* amorphous In-Ga-Zn oxide (In:Ga:Zn = 5:1:6), O atom (neighbours Zn at 1.98 Å (which has 5 O), Zn at 2.02 Å (4 O), In at 2.20 Å (6 O), In at 2.33 Å (5 O)), defect-free, quenched sample 5, 1 eV broadening, energy scale calibrated to ZnO's measured peak: r²SCAN with half a core hole (remark: such values missed their lab check; a learned potential made the glass) X-ray absorption peak energy Ep (O K edge, 5th of 5 peaks) 547.0 eV
* amorphous In-Ga oxide (In:Ga = 2:1), O atom (neighbours Ga at 1.90 Å (which has 5 O), In at 2.03 Å (4 O), In at 2.04 Å (5 O)), defect-free, quenched sample 1, 1 eV broadening, energy scale calibrated to ZnO's measured peak: LAK with a full core hole on r²SCAN geometries (remark: such values missed their lab check; a learned potential made the glass) X-ray absorption peak energy Ep (O K edge, 5th of 5 peaks) 546.6 eV
* amorphous In-Ga-Zn oxide (In:Ga:Zn = 5:1:3), O atom (neighbours Zn at 2.03 Å (which has 5 O), Zn at 2.06 Å (5 O), In at 2.08 Å (5 O), In at 2.32 Å (5 O)), defect-free, quenched sample 6, 1 eV broadening, energy scale calibrated to ZnO's measured peak: r²SCAN with half a core hole (remark: such values missed their lab check; a learned potential made the glass) X-ray absorption peak energy Ep (O K edge, 5th of 5 peaks) 544.1 eV
* amorphous Ga-Zn-O with Ga:Zn = 5:1, O atom (neighbours Ga at 1.83 Å (which has 4 O), Ga at 1.91 Å (4 O), Zn at 2.00 Å (5 O); 2.59 Å from the defect) at an O vacancy (charge 0; the missing O was bonded to 3 Ga; nearest metals Ga at 1.5 Å, Ga at 1.8 Å, Ga at 2.4 Å, Zn at 3.2 Å and Ga at 3.5 Å), broadening = 1 eV, energy calibrated to expt. ZnO peak: LAK with a full core hole on r²SCAN geometries (remark: such values missed their lab check; a learned potential made the glass) X-ray absorption peak energy Ep (O K edge, 5th of 5 peaks) 547.2 eV